Computed values

HfTaSe2Te2 (Cm), sheet, 1 layer
functional: rVV10
cleavage energy: 0.45 J/m2

InP (P42/mnm), (001) surface, 18.7 Å film
functional: r²SCAN
surface energy per unit area: 0.70 J/m2
experimental value: InP (F-43m): surface energy 0.86 J/m² ((110) face, fracture surface energy)

SrNi4O8 (R-3m), Co substituting for Ni (site 1 of 2), 25% Co
functional: WC
average DOS within approximately ±0.4 eV of the Fermi level: 0.574 states/eV per atom
electron spin polarization in an energy window around EF: 37.45 %
total magnetization of the cell: 0.932 μ_B
maximum local spin moment: 0.240 μ_B

NiTi2 (I4/mcm, #140), neutral Ni-on-Ti antisite (NiTi), 24-atom cell
functional: r2SCAN+rVV10
average DOS within approximately ±0.4 eV of the Fermi level: 1.254 states/eV per atom

NbTaTi2C4 (I4/mmm, #139), Si atom occupying a C lattice site (SiC) (next to 2 Nb, 2 Ta and 2 Ti), 1 in 16
functional: PET-OMat-S (machine-learned potential)
substitution energy E_sub: 3.40 eV

In2GaN3 (P-3m1), (11-20) surface, 9.6 Å film
functional: PBEsol+D3(BJ)
remark: doubtful: it includes the strain energy of another functional's geometry
surface energy per unit area: 2.45 J/m2

InAg2Au3 (P-6m2, #187), neutral In-on-Ag antisite (InAg), 24-atom cell, from the pure elements
functional: r²SCAN
remark: doubtful
defect formation enthalpy ΔHf: -0.13 eV

Zn2BiVO6 (P-1), As substituting for O (site 1 of 6), 1 in 24
functional: DFT-LDA
remark: doubtful: it includes the strain energy of another functional's geometry
substitution energy E_sub: 6.53 eV

Nb2TaGe6(001) (C222, #21), 6.7 Å film
functional: r2SCAN+D3(BJ)
remark: doubtful: it includes the strain energy of another functional's geometry
surface energy per unit area: 2.24 J/m2

CrCsP2S7 (C2, #5), Cl atom occupying a S lattice site (ClS) (site 1 of 4), 1 in 28
functional: PBEsol+DMFT
largest paramagnetic-state d-shell local moment at long times: 3.149 μ_B
largest instantaneous d-shell magnetic moment: 3.344 μ_B

CrMo4W4(001) (Fmmm, #69), 13.2 Å film
functional: r²SCAN
theoretical band gap: 0.00 eV

IrZn2Ge (P63/mmc), (0001) surface, 12.3 Å film
functional: rev-vdW-DF2
average DOS within approximately ±0.2 eV of the Fermi level: 0.223 states/eV per atom

ZrMn6AlSn5 (P-6m2)
functional: PET-OMat-S (machine-learned potential)
c44: 57.44 GPa
ν (Hill average): 0.193
vL (polycrystal): 4.831 km s⁻¹
transverse elastic wave velocity in the polycrystal: 2.980 km s⁻¹
elastic Debye temperature θD: 381.2 K

Ba2SrCaSe4 (P2/m), neutral Ba interstitial, 32-atom cell
functional: PBEsol+D3
remark: doubtful: the moment doesn't fit the electron count, so bands are partly filled on this k-mesh
total magnetization of the cell: 0.725 μ_B
maximum local spin moment: 0.035 μ_B

Ga3Pd2RhSc3 (P-62m, #189), neutral Rh-on-Sc antisite (RhSc), 27-atom cell, from the pure elements
functional: SevenNet-0 (machine-learned potential)
defect formation enthalpy ΔHf: 1.14 eV

Al3Pd4Ti(11-20) (R-3m, #166), 6.5 Å film
functional: r²SCAN
nearest-neighbor distance averaged over all atoms: 2.595 Å
distance between the top and bottom atomic planes of the slab: 4.515 Å
shortest interatomic contact: 2.533 Å

AlZn2NaSeS3 (Cm, #8)
functional: GGA-PBEsol
E_form: -0.92 eV atom⁻¹

CuIr (P4/nmm, #129)
functional: GGA-PBEsol
incompressibility: 246 GPa

Pb3ZnSi2 (Pn-3m, #224)
functional: WC
remark: doubtful: the cell and its end members may not have kept one structure
mixing enthalpy with respect to Fm-3m Zn2Si and Fm-3m Pb2Si: 135.5 meV atom⁻¹

HfLa2O5 (C2/c, #15), Cl atom occupying an O lattice site (ClO) (site 1 of 3), 10% Cl
functional: TM
total magnetization of the cell: 1 μ_B
maximum local spin moment: 0.159 μ_B

CrCaF6 (R-3, #148), Zn atom occupying a Ca lattice site (ZnCa), 1 in 4
functional: HSE
theoretical energy gap between occupied and unoccupied states: 3.094 eV
total magnetization of the cell: 8 μ_B
maximum local spin moment: 1.936 μ_B

ScHf2Zr3N6 (C2/m)
functional: HSE
remark: doubtful: it includes the strain energy of another functional's geometry
E_form: -1.89 eV atom⁻¹

Ca2Pt4ZnSn3 (P-4m2), neutral Zn interstitial, 30-atom cell
functional: HSE
average DOS within approximately ±0.4 eV of the Fermi level: 0.370 states/eV per atom

Ta2HfN(100) (P4/nmm, #129), 9.8 Å film
functional: r²SCAN
E_vac − EF: 3.64 eV